{"formula": "Ba4SrAu2S7O", "sg": "Cm", "case": "(100) in-plane biaxial strain of +1.5%", "xc": "GGA-PBEsol", "strain energy [meV per atom]": 1.766, "average in-plane stress (tensile positive) [GPa]": 0.715}
{"formula": "MgCdPbZnSe4", "sg": "I-4", "case": "[110] axis strained uniaxially by +2%", "xc": "vdW-DF2", "strain energy [meV per atom]": 0.726, "tension-positive uniaxial stress [GPa]": 0.364}
{"formula": "LiNbO3-type LiTaO3", "case": "[0001] axis strained uniaxially by -1.5%", "xc": "PET-OMat-S (machine-learned potential)", "strain energy [meV per atom]": 1.542, "tension-positive uniaxial stress [GPa]": -3.111}
{"formula": "Zr3C2", "sg": "P-3m1", "case": "(11-20) in-plane biaxial strain of -1.5%", "xc": "PET-MAD-S 1.6 (machine-learned potential)", "strain energy [meV per atom]": 5.860, "average in-plane stress (tensile positive) [GPa]": -3.991}